{"compound": "CrTaO₄", "space_group": "I4₁md, no. 109", "system": "spins alternating (001) planes", "method": "DFT (PBE)", "remark": "doubtful: it includes the strain energy of another functional's geometry", "E − E(FM start) [meV per Cr atom]": 17.92}
{"compound": "spinel CdCr₂S₄", "system": "spins alternating (001) planes", "method": "LAK", "remark": "doubtful: it includes the strain energy of another functional's geometry", "E − E(FM start) [meV per Cr atom]": 54.26}
{"compound": "LiCaCrF6", "space_group": "P-31c", "system": "no spin", "method": "DFT (PBE)", "remark": "doubtful: it includes the strain energy of another functional's geometry", "E − E(FM start) [meV per Cr atom]": 2313}
{"compound": "NiAs-type CrSb", "system": "spins alternating (10-10) planes", "method": "DFT (PBEsol)", "remark": "doubtful: it includes the strain energy of another functional's geometry", "E − E(FM start) [meV per Cr atom]": 101.1}
{"compound": "CrS₂", "space_group": "Fd-3m, no. 227", "system": "spins alternating (001) planes", "method": "DFT-LDA", "remark": "doubtful: it includes the strain energy of another functional's geometry", "E − E(FM start) [meV per Cr atom]": -7.62}
{"compound": "LiCr₃O₈", "space_group": "Pnnm, no. 58", "system": "no spin", "method": "revTPSS", "remark": "doubtful: it includes the strain energy of another functional's geometry", "E − E(FM start) [meV per Cr atom]": 373.9}
{"compound": "AuInCr₄S₈", "space_group": "F-43m, no. 216", "system": "no spin", "method": "DFT-LDA", "remark": "doubtful: it includes the strain energy of another functional's geometry", "E − E(FM start) [meV per Cr atom]": 167.8}
{"compound": "CrPS₄", "space_group": "C2/m, no. 12", "system": "no spin", "method": "r2SCAN meta-GGA", "remark": "doubtful: it includes the strain energy of another functional's geometry", "E − E(FM start) [meV per Cr atom]": 1904}
{"compound": "CrNbS4", "space_group": "Cmmm", "system": "spins alternating (110) planes", "method": "r2SCAN meta-GGA", "remark": "doubtful: it includes the strain energy of another functional's geometry", "E − E(FM start) [meV per Cr atom]": -79.86}
{"compound": "CaCr₄S₈", "space_group": "R-3m, no. 166", "system": "no spin", "method": "DFT (PBE)", "remark": "doubtful: it includes the strain energy of another functional's geometry", "E − E(FM start) [meV per Cr atom]": 650.5}
{"compound": "Cr3PtN", "space_group": "Pm-3m", "system": "no spin", "method": "WC", "remark": "doubtful: it includes the strain energy of another functional's geometry", "E − E(FM start) [meV per Cr atom]": -1.27}
{"compound": "Hf₂NbCr₂C₅", "space_group": "R3m, no. 160", "system": "spins alternating (10-10) planes", "method": "r2SCAN meta-GGA", "remark": "doubtful: it includes the strain energy of another functional's geometry", "E − E(FM start) [meV per Cr atom]": 94.66}